Simulation summary

YSc₅Fe₁₀Be₂ intermetallic in Imm2, #44 by r²SCAN => crystal density 5.61 g/cc, E_hull (compound itself excluded from the hull) 75 meV/atom, cohesive energy Ec 4.45 eV per atom, density of states at the Fermi energy 0.54 per eV per atom